Computed values

At the GGA-PBEsol level, the (10-10) surface of C14 ZrMn2 in P63/mmc (8.4 Å film) shows a mean nearest-neighbour (NN) spacing of 2.546 Å, a vertical distance between the film's topmost and bottommost nuclei of 7.256 Å and a shortest interatomic distance d$_{min}$ of 2.381 Å.

At the GGA-PBEsol level, the LiSbTe$_2$(10$\bar{1}$0) surface in No. 164 (film thickness 7.4 Å) shows a mean nearest-neighbour (NN) spacing of 2.844 Å, a vertical distance between the film's topmost and bottommost nuclei of 6.059 Å and a shortest interatomic distance d$_{min}$ of 2.810 Å.

According to r²SCAN, the zinc-blende copper monobromide(110) surface (film thickness 10.1 Å) has a mean nearest-neighbour (NN) spacing of 2.400 Å, a vertical distance between the film's topmost and bottommost nuclei of 8.379 Å and a shortest interatomic distance d$_{min}$ of 2.365 Å.

According to GGA-PBE, the (110) surface of Rb2ClBr in P4/mmm (8.7 Å film) has a mean nearest-neighbour (NN) spacing of 3.461 Å, a vertical distance between the film's topmost and bottommost nuclei of 6.011 Å and a shortest interatomic distance d$_{min}$ of 3.393 Å.

According to GGA-PBE, the GaAlN$_2$(11$\bar{2}$0) surface in No. 156 (film thickness 4.8 Å) has a mean nearest-neighbour (NN) spacing of 1.852 Å, a vertical distance between the film's topmost and bottommost nuclei of 3.275 Å and a shortest interatomic distance d$_{min}$ of 1.807 Å.

At the GGA-PBEsol level, the Pb$_6$S$_5$Se(010) surface in No. 12 (film thickness 12.6 Å) shows a mean nearest-neighbour (NN) spacing of 2.758 Å, a vertical distance between the film's topmost and bottommost nuclei of 10.56 Å and a shortest interatomic distance d$_{min}$ of 2.723 Å.

According to GGA-PBE, the (001) surface of ScAlO3 in C2/m (12.8 Å film) has a mean nearest-neighbour (NN) spacing of 1.929 Å, a vertical distance between the film's topmost and bottommost nuclei of 10.60 Å and a shortest interatomic distance d$_{min}$ of 1.813 Å.

According to GGA-PBEsol, the SnGeSSe(110) surface in No. 26 (film thickness 5.8 Å) has a mean nearest-neighbour (NN) spacing of 2.465 Å, a vertical distance between the film's topmost and bottommost nuclei of 5.485 Å and a shortest interatomic distance d$_{min}$ of 2.376 Å.

According to GGA-PBE, a (100)-oriented film of MoPt (thickness ≈ 11 Å, indexed as {0001} in the underlying hexagonal cell, Co substituted for the outermost Mo) has a mean nearest-neighbour (NN) spacing of 2.648 Å, a distance between the outermost atomic planes of 8.831 Å and a minimum distance d$_{min}$ from a substitution site to any atom in the rest of the slab of 2.590 Å.

According to GGA-PBE, the GaAl$_3$Sb$_4$(11$\bar{2}$0) surface in No. 160 (film thickness 6.6 Å) has a mean nearest-neighbour (NN) spacing of 2.690 Å, a vertical distance between the film's topmost and bottommost nuclei of 4.933 Å and a shortest interatomic distance d$_{min}$ of 2.677 Å.

According to GGA-PBEsol, the (11-20) surface of NaBiSe2 in R3m (4.9 Å film) has a mean nearest-neighbour (NN) spacing of 2.671 Å, a vertical distance between the film's topmost and bottommost nuclei of 3.254 Å and a shortest interatomic distance d$_{min}$ of 2.560 Å.

According to PBE+D3(BJ), a two-dimensional structure of α-titanium nitride iodide in No. 59 (1-layer) has a mean nearest-neighbour (NN) spacing of 2.274 Å, a distance between the outermost atomic planes of 5.775 Å, a lattice constant a of 3.501 Å and a cell length b of 3.946 Å.

According to GGA-PBEsol, the iron monoboride(110) surface in No. 141 (film thickness 6.2 Å) has a mean nearest-neighbour (NN) spacing of 1.900 Å, a vertical distance between the film's topmost and bottommost nuclei of 5.012 Å and a shortest interatomic distance d$_{min}$ of 1.747 Å.

According to GGA-PBE, the (001) surface of tetragonal WSi2 in I4/mmm (15.6 Å film) has a mean nearest-neighbour (NN) spacing of 2.582 Å, a vertical distance between the film's topmost and bottommost nuclei of 14.28 Å and a shortest interatomic distance d$_{min}$ of 2.547 Å.

According to LDA, the ZrTiSi$_4$(010) surface in No. 59 (film thickness 5.4 Å) has a mean nearest-neighbour (NN) spacing of 2.486 Å, a vertical distance between the film's topmost and bottommost nuclei of 3.791 Å and a shortest interatomic distance d$_{min}$ of 2.352 Å.

According to GGA-PBEsol, the copper indium oxide(11$\bar{2}$0) surface in No. 160 (film thickness 6.9 Å) has a mean nearest-neighbour (NN) spacing of 1.947 Å, a vertical distance between the film's topmost and bottommost nuclei of 5.266 Å and a shortest interatomic distance d$_{min}$ of 1.802 Å.

At the GGA-PBEsol level, the (001) surface of HfZr2N3 in Immm (19.3 Å film) shows a mean nearest-neighbour (NN) spacing of 2.216 Å, a vertical distance between the film's topmost and bottommost nuclei of 17.41 Å and a shortest interatomic distance d$_{min}$ of 2.137 Å.

At the GGA-PBEsol level, the (11-20) surface of Ca2N in R-3m (8.9 Å film) shows a mean nearest-neighbour (NN) spacing of 2.265 Å, a vertical distance between the film's topmost and bottommost nuclei of 7.052 Å and a shortest interatomic distance d$_{min}$ of 2.185 Å.

According to LDA, the (10-10) surface of wurtzite AlN in P63mc (5.4 Å film) has a mean nearest-neighbour (NN) spacing of 1.785 Å, a vertical distance between the film's topmost and bottommost nuclei of 3.469 Å and a shortest interatomic distance d$_{min}$ of 1.763 Å.

According to GGA-PBE, the (110) surface of B2 CoFe in Pm-3m (4.0 Å film) has a mean nearest-neighbour (NN) spacing of 2.365 Å, a vertical distance between the film's topmost and bottommost nuclei of 2.007 Å and a shortest interatomic distance d$_{min}$ of 2.365 Å.

At the GGA-PBEsol level, the wolfram(111) surface in No. 229 (film thickness 6.4 Å) shows a mean nearest-neighbour (NN) spacing of 2.618 Å, a vertical distance between the film's topmost and bottommost nuclei of 5.056 Å and a shortest interatomic distance d$_{min}$ of 2.528 Å.

According to GGA-PBEsol, the B31 nickel monosilicide(001) surface (film thickness 5.5 Å) has a mean nearest-neighbour (NN) spacing of 2.229 Å, a vertical distance between the film's topmost and bottommost nuclei of 3.932 Å and a shortest interatomic distance d$_{min}$ of 2.206 Å.

At the GGA-PBE level, the In$_2$PAs(11$\bar{2}$0) surface in No. 160 (film thickness 6.4 Å) shows a mean nearest-neighbour (NN) spacing of 2.591 Å, a vertical distance between the film's topmost and bottommost nuclei of 4.897 Å and a shortest interatomic distance d$_{min}$ of 2.543 Å.

At the GGA-PBE level, the PdNiAu$_2$(110) surface in No. 123 (film thickness 4.1 Å) shows a mean nearest-neighbour (NN) spacing of 2.639 Å, a vertical distance between the film's topmost and bottommost nuclei of 2.189 Å and a shortest interatomic distance d$_{min}$ of 2.585 Å.